TM predicts that RbNaTlBi in R3m (remark: doubtful: it includes the strain energy of another functional's geometry) has an E_f of -0.24 eV/atom. r2SCAN predicts that Ti6VRh5 in Cmmm has an E_f of -0.74 eV/atom.